Calculated properties

Within RPBE + harmonic transition-state theory on rescaled r2SCAN geometries and vibrations, oxygen interstitial migration in AlN₂Ti (I4₁/amd, tetragonal) (at rest O takes a site of N and pushes that atom out, in the fastest direction, within the (001) plane, under 1 bar of O2, as if the solution stayed dilute and no compound formed) (remark: not checked against measurements) is found to have a log₁₀[Φ/(atoms m⁻¹ s⁻¹)] at 100 °C of -23.1, a log₁₀[Φ/(atoms m⁻¹ s⁻¹)] at 400 °C of -5.1 and a log₁₀[Φ/(atoms m⁻¹ s⁻¹)] at 800 °C of 3.3.

Nitrogen interstitial migration in nickel monosilicide (NiSi) (Pnma, orthorhombic) (direction of maximum diffusivity [100], in N₂ at 1 bar, extrapolated from infinite dilution, compound phases not considered) was studied in r2SCAN + harmonic transition-state theory (remark: not checked against measurements; one hop wasn't confirmed by a DFT saddle, so a barrier may be higher; reaching this path from the most stable site may cost more), where its log₁₀[Φ/(atoms m⁻¹ s⁻¹)] at 100 °C equals -19.7, its log₁₀[Φ/(atoms m⁻¹ s⁻¹)] at 400 °C equals -3.2 and its log₁₀[Φ/(atoms m⁻¹ s⁻¹)] at 800 °C equals 4.5.

Within r2SCAN + harmonic transition-state theory, O migration by the interstitial mechanism in Mo (Im-3m) (under 1 bar each of H2O and H2, as if the solution stayed dilute and no compound formed) (remark: this method missed its lab check on diffusivities; in at least one functional the barrier is too small to resolve; rough, as the barrier is comparable to kT) is found to have a log₁₀[Φ/(atoms m⁻¹ s⁻¹)] at 100 °C of -8.4, a log₁₀[Φ/(atoms m⁻¹ s⁻¹)] at 400 °C of 4.3 and a log₁₀[Φ/(atoms m⁻¹ s⁻¹)] at 800 °C of 10.4.

Phosphorus interstitial migration in titanium aluminide (TiAl) (P4/mmm, tetragonal) (along [001], the fastest diffusion direction, p(PH₃) = p(H₂) = 1 bar, assuming a dilute solution and no compound formation) was studied in r2SCAN + harmonic transition-state theory (remark: not checked against measurements; run without spin, though r2SCAN would give the crystal moments), where its log₁₀[Φ/(atoms m⁻¹ s⁻¹)] at 100 °C equals -11.6, its log₁₀[Φ/(atoms m⁻¹ s⁻¹)] at 400 °C equals 4.1 and its log₁₀[Φ/(atoms m⁻¹ s⁻¹)] at 800 °C equals 11.5.

Within r2SCAN+rVV10 + harmonic transition-state theory on rescaled r2SCAN geometries and vibrations, hydrogen interstitial migration in titanium monosilicide (TiSi) (Pnma, orthorhombic) (fastest diffusion direction [010], 1 bar H₂, dilute limit assumed, tunneling and compound formation neglected) (remark: not checked against measurements) is found to have a log₁₀[Φ/(atoms m⁻¹ s⁻¹)] at 100 °C of 7.5, a log₁₀[Φ/(atoms m⁻¹ s⁻¹)] at 400 °C of 12.7 and a log₁₀[Φ/(atoms m⁻¹ s⁻¹)] at 800 °C of 15.1.

Within r2SCAN + harmonic transition-state theory, O migration by the interstitial mechanism in Pd2Si (P-62m) (in the fastest direction, along [001], under 1 bar of O2, as if the solution stayed dilute and no compound formed) (remark: not checked against measurements; one saddle of the network is mostly a move of host atoms, with an assumed prefactor; reaching this path from the most stable site may cost more; beyond the dilute limit, so only a formal value) is found to have a log₁₀[Φ/(atoms m⁻¹ s⁻¹)] at 100 °C of 11.4, a log₁₀[Φ/(atoms m⁻¹ s⁻¹)] at 400 °C of 14.4 and a log₁₀[Φ/(atoms m⁻¹ s⁻¹)] at 800 °C of 15.8.

Boron interstitial migration in ruthenium monosilicide (RuSi) (Pm3̄m, cubic) (P_B₂H₆ = P_H₂ = 1 bar, hypothetical dilute solution with compound formation suppressed) was studied in r2SCAN + harmonic transition-state theory (remark: not checked against measurements), where its log₁₀[Φ/(atoms m⁻¹ s⁻¹)] at 100 °C equals -30.6, its log₁₀[Φ/(atoms m⁻¹ s⁻¹)] at 400 °C equals -4.5 and its log₁₀[Φ/(atoms m⁻¹ s⁻¹)] at 800 °C equals 7.7.

Within r2SCAN + harmonic transition-state theory, hydrogen interstitial migration in trimolybdenum silicide (Mo₃Si) (Pm3̄n, cubic) (tunneling neglected, 1 bar H₂, assuming a dilute solution and no compound formation) (remark: not checked against measurements) is found to have a log₁₀[Φ/(atoms m⁻¹ s⁻¹)] at 100 °C of 0.0, a log₁₀[Φ/(atoms m⁻¹ s⁻¹)] at 400 °C of 8.5 and a log₁₀[Φ/(atoms m⁻¹ s⁻¹)] at 800 °C of 12.4.